DFT results

We ran SOGGA on a (001) film of Cu2 Ni1 Ti1 (t_film ≈ 10 Å, surface ∥ parent {001}_tet, Al replacing the outermost Cu) and found that its near-Fermi-level density of states (DOS, window half-width ≈ 0.2 eV) is 0.471 states/eV per atom.

We ran HSE06 on Pb6 S5 Sn2 Te3 [Cm, No. 8] and found that its calculated band-gap energy is 0.7 eV.

We ran WC on the (110) surface of InAl2As3 [Cmc21] (12.3 Å film) and found that its CBM depth below vacuum is 3.7 eV.

We ran optB88-vdW on Al3 Ga1 In1 N5 [Cm, No. 8] and found that its calculated maximum gap around the Fermi energy is 1.984 eV and its calculated E_LUMO − E_HOMO is 1.984 eV.

When the (10-10) surface plane of Nb1 P3 Ta2 [R32, No. 155] (d_slab = 9.9 Å) is calculated with r²SCAN+SOC, the work function is 4.1 eV.

When a neutral Ru vacancy (Vac(Ru)) (4-fold site) in Ru3 V2 [I4/mmm, No. 139] (25-site supercell) is calculated with LAK, the near-Fermi-level density of states (DOS, window half-width ≈ 0.4 eV) is 0.767 states/eV per atom.

When a Bi-on-Te substitution (Bi(Te)) (site 1 of 2) in Cu2 Mg1 S1 Si1 Te3 [Cm, No. 8] (1 in every 12 substituted) is calculated with LDA (remark: doubtful: it includes the strain energy of another functional's geometry), the substitution energy E_sub is 1.4 eV.

When a Zn-on-Al substitution (Zn(Al)) in Al1 Co1 Hf1 Ru1 [F-43m, No. 216] (1 in every 8 substituted) is calculated with MS-PBEl, the near-Fermi-level density of states (DOS, window half-width ≈ 0.4 eV) is 0.311 states/eV per atom.

We ran r2SCAN on Ir2 Lu5 [C2/c, No. 15] and found that its formation energy is -0.8 eV per atom.

We ran PET-OMat-S (machine-learned potential) on an Al-on-Mn substitution (Al(Mn)) in manganese ditelluride (MnTe2) [P-3m1, No. 164] (1 in every 9 substituted) (remark: doubtful: it includes the strain energy of another functional's geometry) and found that its substitution energy E_sub is -0.2 eV.

We ran PBEsol on Al1 Ba4 Ga1 O2 Sr2 [I4/mmm, No. 139] and found that its isotropic aggregate VS is 2.139 km/s and its Debye temperature from elastic constants is 229.2 K.

We ran HSE06 on the (110) surface plane of Hf1 Ir1 Sn1 [F-43m, No. 216] (d_slab = 8.9 Å) and found that its work function is 4.0 eV.

When the (001) surface plane of thallium manganese chloride (TlMnCl3) [Pnma, No. 62] (d_slab = 7.2 Å) is calculated with HSE12s, the magnetic moment per atom is 1.0 μ_B/atom.

When a neutral N vacancy (V(N)) in In2 N1 Sc6 [Fm-3m, No. 225] (36-atom supercell, referenced to the pure elements) is calculated with r2SCAN, the defect formation energy is 4.9 eV.

We ran HSE06 on a (110) film of thorium monoantimonide (ThSb) (thickness ≈ 11 Å) and found that its calculated band-gap energy is 0.0 eV.

When the (10-10) surface plane of In1 Mg1 Ni2 [P6_3/mmc, No. 194] (d_slab = 7.4 Å) is calculated with LDA (remark: doubtful), the near-Fermi-level density of states (DOS, window half-width ≈ 0.2 eV) is 0.691 states/eV per atom.

When a W-on-Ta substitution (W(Ta)) (12-fold site) in B2 Ta3 [P4/mbm, No. 127] (1 in every 18 substituted) is calculated with rMS-RPBEl (remark: doubtful: it includes the strain energy of another functional's geometry), the substitution energy E_sub is 0.0 eV.

When a Zn-on-Ga substitution (Zn(Ga)) (5-fold site) in Cu1 Ga2 Pt1 Sr1 [P4/nmm, No. 129] (Zn doping level: 6.25%) is calculated with HSE06, the near-Fermi-level density of states (DOS, window half-width ≈ 0.4 eV) is 0.376 states/eV per atom.

When a (110) film of Au1 Ba2 P1 (around 8 Å in thickness, indices relative to the ordered structure's axes, outermost P exchanged for As) is calculated with LDA, the VBM depth below vacuum is 3.3 eV.

We ran PBEsol on a Te-on-As substitution (Te(As)) (site 3 of 3) in Al5 As3 B1 N3 [P3m1, No. 156] (1 in every 12 substituted) and found that its substitution energy E_sub is 1.0 eV.

We ran HISS on the (110) surface plane of Al3 Ni1 Rh2 [P4/mmm, No. 123] (d_slab = 8.4 Å) and found that its calculated band-gap energy is 0.0 eV.

When Ag2 As1 Mg1 S4 [I-4, No. 82] is calculated with r2SCAN, the unit-cell edge length a is 5.819 angstrom and the lattice parameter c is 10.93 angstrom.

We ran r2SCAN on Sn substituting for Sb (site 3 of 3) in Y2ZnSb4 [P-4m2] (1 in 16) and found that its near-Fermi-level density of states (DOS, window half-width ≈ 0.4 eV) is 0.317 states/eV per atom.

When the (010) surface of KCl2 [C2/m] (8.7 Å film) is calculated with HSE06, the mean distance to the closest neighbouring atom is 2.611 angstrom, the slab thickness d between the centres of the outermost atoms is 6.898 angstrom and the minimum nearest-neighbour distance is 2.012 angstrom.